DFT results

Formula; System; Functional; Remark; log10 k_fwd (s⁻¹ per site, unit coverages) at 200 °C; log10 k_fwd (s⁻¹ per site, unit coverages) at 300 °C; log10 k_fwd (s⁻¹ per site, unit coverages) at 400 °C
the reaction MoO2F2* + B* → MoO2F* + BF* on Mo(110) precovered with 23.2 B per nm²; 1.12 nm² cell; harmonic transition-state theory on rev-vdW-DF2; "this method missed its lab check on clean surfaces' barriers; may be too fast, as any rise to the separated fragments isn't counted"; 7.3; 8.2; 8.8